Calculated properties

Calculations on ScCoTiSi2 [C2/m] with vdW-DF3-opt2 yield a DOS near E_F (about ±0.4 eV) of 0.664 states/eV per atom.

Calculations on hexagonal barium aluminum nitride Ba3AlN3 [P6_3/m] with r2SCAN yield a lattice parameter along the a axis of 8.159 Å, a cell parameter along the c axis of 5.632 Å, a density of 4.920 g/cm3, a mean nearest-neighbor separation of 2.198 Å and a minimum atomic pair distance r_min of 1.842 Å.

With PBEsol, we obtain for tetragonal SrCuGa2Al intermetallic [I-4m2] a DOS near E_F (about ±0.2 eV) of 0.355 states/eV per atom, a G_VRH of 39.25 GPa, a polycrystalline Young's modulus (Hill) of 98.81 GPa, a single-crystal elastic constant C11 of 125.8 GPa, a single-crystal elastic constant C12 of 23.03 GPa and a single-crystal elastic constant C13 of 50.77 GPa.

Calculations on Si_In (site 2 of 3) in triclinic Al3AsIn3P5 [P1] (1 in 6) with PBEsol (remark: doubtful) yield a cell spin magnetic moment of 0.164 μB and a max. atomic spin moment m_s of 0.023 μB.